hafnium antimonide (Hf3Sb) in I-4, tetragonal / HSE03 / computed E_g 0.0 eV
Al2O3 (aluminum(III) oxide) in Cmc21, orthorhombic, (100) surface, 14.6 Å thick film / HSE06 hybrid DFT / computed E_g 3.6 eV; vs experimental value: bulk Al2O3 (phase not stated): band gap 8.7 eV (approximate value)
Rh-Co compound Rh8Co in I4/mmm, tetragonal, (001) surface, 7.5 Å thick film / DFT-LDA (remark: not the ground state) / computed E_g 0.0 eV
aluminum molybdenum oxide (Al2MoO6) in P42/mnm, tetragonal, (100) surface, 6.7 Å thick film / HSE06 hybrid DFT / computed E_g 2.0 eV